{"formula": "rhombohedral ordered ZnTe0.5S0.5", "sg": "R3m", "xc": "r2SCAN+rVV10", "mass density [g/cm^3]": 5.11, "energy relative to competing phases [meV atom⁻¹]": 83, "atomisation energy per atom [eV atom⁻¹]": 2.91}
{"formula": "tetragonal SnCd2GeP4", "sg": "I-4", "xc": "r2SCAN+rVV10", "mass density [g/cm^3]": 4.73, "energy relative to competing phases [meV atom⁻¹]": 4, "atomisation energy per atom [eV atom⁻¹]": 3.20}
{"formula": "Tm(SeO3)F", "sg": "P21/c", "xc": "r2SCAN+rVV10", "mass density [g/cm^3]": 6.84, "energy relative to competing phases [meV atom⁻¹]": -12}
{"formula": "hexagonal Mg-Ru-Sn compound Mg2RuSn", "sg": "P63/mmc", "xc": "r²SCAN", "mass density [g/cm^3]": 5.77, "energy relative to competing phases [meV atom⁻¹]": 32, "atomisation energy per atom [eV atom⁻¹]": 3.42, "DOS at the Fermi level [per eV per atom]": 0.53}